Simulation summary

TiNb₂O₆ in P4₂/mnm, no. 136; DFT-r2SCAN; formation energy per atom: -2.95 eV/atom
Ca₂Sc₂O₅ in Cmcm, no. 63; DFT-HSE06; computed smallest direct band-gap energy E_g,dir: 5.08 eV
Ba5Ta6O18 in Pmmm; DFT-r2SCAN; formation energy per atom: -3.19 eV/atom
LiSnAsTe in I2₁2₁2₁, no. 24; r²SCAN+rVV10; modulus of rigidity (G): 14 GPa; modulus of elasticity: 37 GPa
Cs₄Fe₅Ge₄Si₃O₂₄ in P-1, no. 2, element: Fe; r²SCAN, calibrated; Fe-57 chemical isomer shift: 0.25 mm/s
Cu2Al2Te3Se in P2221; DFT-HSE06; formation energy per atom: -0.58 eV/atom
NbPtAl in P63/mmc, (0001) surface; DFT-r2SCAN; work function: 3.88 eV
Li₂HfWO₆ in R3, no. 146; r²SCAN+U; bulk elastic modulus: 129 GPa
LaIn₂ in Imma, no. 74; DFT-r2SCAN; bulk elastic modulus: 57 GPa
LiScZr₁₅O₃₁ in P1, no. 1; DFT-r2SCAN; volume: 11.8 Å3/atom
Zr₂Os₃Ga in P6₃/mmc, no. 194; DFT (LDA); calculated density: 14.18 g/cm^3; energy relative to the most stable decomposition products: 101 meV atom⁻¹; DOS(E_F): 1.11 per eV per atom
LiZn₄P₁₁ in F-43m, no. 216; DFT-r2SCAN; calculated density: 3.54 g/cm^3; energy relative to the most stable decomposition products: 379 meV atom⁻¹; cohesive energy E_c: 2.76 eV/atom; DOS(E_F): 0.35 per eV per atom
cubic antiperovskite Ca₃AuN; DFT-PBEsol; modulus of rigidity (G): 34 GPa; modulus of elasticity: 86 GPa
ordered Mg₀.₅Zn₀.₅S (320) in Pna2₁, no. 33; DFT-r2SCAN; γ_surf: 0.56 J/m²
VO2F in C2/c, (111) surface; r²SCAN+U+rVV10; γ_surf: 0.33 J/m²
BiTeI in P3m1; r²SCAN+D4; modulus of rigidity (G): 11 GPa; modulus of elasticity: 27 GPa
BeGa₂SnP₄ in I-4, no. 82; DFT-r2SCAN; modulus of rigidity (G): 56 GPa; modulus of elasticity: 137 GPa
VO2 in P-1, (100) surface, on: cation; r²SCAN+U; E_ads(H₂O) on a metal or metalloid ion: -0.69 eV; E_ads(NH₃) on a metal or metalloid ion: -0.99 eV
SrB₅C₂N₂H₃ in Cmc2₁, no. 36, Be dopant on a B site; derived from HSE06, and from the study of a defect (r²SCAN, against HSE06's band edges); distance from the dopant's acceptor transition level to the nearer of the VBM and CBM: 1.05 eV
Ca₂CrTc₂O₁₂ in Pbcn, no. 60; DFT-r2SCAN; formation energy per atom: -2.11 eV/atom
NaSr₄GdAg₆(AsO₄)₆ in P-1, no. 2; DFT-HSE06; computed band gap: 3.07 eV
BaTaO₃ in Pn-3, no. 201; DFT-r2SCAN; calculated density: 7.97 g/cm^3; energy relative to the most stable decomposition products: 202 meV atom⁻¹; cohesive energy E_c: 6.68 eV/atom; DOS(E_F): 0.30 per eV per atom
Pb₂Bi₂O₄Te in I4/mmm, no. 139, orbitals: Bi O Pb Te; r²SCAN+rVV10; computed smallest direct bandgap minus fundamental bandgap of an isolated layer: 1.06 eV; ionisation energy of a free-standing layer: 2.91 eV; vacuum potential step across an isolated monolayer: 0.00 eV; computed E_g(monolayer) − E_g(bulk): 0.39 eV; areal magnetization of an isolated monolayer: 0 μB per nm²
TlBO₂ in P4₁, no. 76; DFT-HSE06; computed smallest direct band-gap energy E_g,dir: 3.72 eV